Simulation summary

With GGA-PBEsol, we obtain for vacancy-compensated Al-doped Pca2₁ HfO2, Al on 6.25% of cation sites and vacancies on 1.56% of O sites (film constrained in plane to the (001) net of the polar phase, biaxially strained by -2%, own lowest-energy orientation, alloy modeled by one Hf30Al2O63 SQS) (remark: not checked against measurements) a minimum pseudocubic lattice parameter of 4.898 Å, a length of the middle pseudocubic axis of 5.114 Å and a max(a_pc, b_pc, c_pc) of 5.235 Å.
Calculations on TiI3 → TiI2 + I (gas phase) with ωB97M-V//ωB97X-D3(BJ) (remark: not checked against measurements) yield an energy required to break the bond at T = 0 K of 2.61 eV.